Computed values

* LuZnAlH (P4/nmm, tetragonal): DFT (r2SCAN) atomic volume 14.3 Å³/atom
* PbAs2O6 (P-31m): hybrid DFT (HSE06) atomic volume 12.7 Å³/atom
* cubic perovskite AgZnF3: DFT (r2SCAN) crystal density 6.04 g/cm^3, energy relative to competing phases 33 meV/atom, atomization energy per atom 3.39 eV per atom
* CsSeCN (Pnma): r²SCAN+rVV10 formation enthalpy -0.48 eV per atom
* PtGaSi (Pnma), wavelength: 633, thickness: 10: PBE, for the best-conducting or the mean polarisation lowest plasmon energy for the most conductive or the average polarisation 17.85 eV
* ZnGa2Se4 (P-42c, tetragonal): DFT (r2SCAN) formation enthalpy -0.77 eV per atom
* CsCuS2 (Cmcm, orthorhombic): r²SCAN+rVV10 magnetization M 0.00 μ_B/atom
* YPtBe (P213, cubic): a learned potential, which relaxed it where DFT didn't MLIP-optimized volume 18.05 Å³/atom, ML-potential formation energy at its own relaxed geometry -0.769 eV per atom, distance to the convex hull for the structure optimised solely with a machine-learnt potential 132 meV/atom